Computed values

Ni2LaGeN (Cmcm) / GGA-PBEsol / bulk modulus 154 GPa
BaMg8Al4 intermetallic (I4/mmm), point defect Au(Mg) (10-fold site), 1-in-32 replacement / r2SCAN+SOC / mean density of states in a window of roughly ±0.4 eV centred on EF 0.361 states/eV per atom